DFT results

formula & space group & case & theory & remark & result \\
\hline
monoclinic yttrium niobate (YNbO$_{4}$) & #14 & +2.4% uniaxial strain parallel to [001] & DFT-PBE & doubtful: the differences between the cells may be largely numerical noise or rounding & hole effective mass m$_{h}$* harmonically averaged over directions 5.896 m0 \\
trigonal germanium carbide (GeC) & #156 & - & DFT (LDA) & - & Hill shear modulus 169.7 GPa; VRH-averaged elastic modulus E 395.9 GPa; elastic constant C$_{11}$ 447.8 GPa; elastic constant C$_{12}$ 92.69 GPa; elastic constant C$_{13}$ 51.74 GPa \\
trigonal AsB$_{6}$Sb$_{5}$ & #156 & - & SevenNet-0 (machine-learned potential) & - & lowest optical-branch frequency at the BZ center (negative for an imaginary mode) 42.92 cm-1 \\
monoclinic bismuth disulfide (BiS$_{2}$) & #12 & -1.6% uniaxial strain parallel to [100] & DFT-PBE & - & hole effective mass m$_{h}$* harmonically averaged over directions 0.298 m0 \\